Simulation summary

[MACE-MPA-0 (machine-learned potential)] Co4PtFe4 in I4/mmm: incompressibility = 169 GPa